Calculated properties

Crystal & Case & Theory & Remark & Isotropic hyperfine constant a_iso of vanadium-51 [MHz] & Vanadium-51 axial hyperfine parameter b (with A∥ = a + 2b) [MHz] \\
\hline
4H-silicon carbide & complex formed by an arsenic-on-silicon substitution and a vanadium-on-silicon substitution, 4H polytype, charge +1, spin 1/2, on the hexagonal site of Si and the quasi-cubic site of Si, about Cs symmetry, nucleus: V with 4 C at 1.94 to 2.02 Å, part of the defect and with the most spin & PBEsol on HSE06 geometries & transition-metal guests' couplings missed their lab check; the orbital term is left out, and may be large & -59.7 & 74.5 \\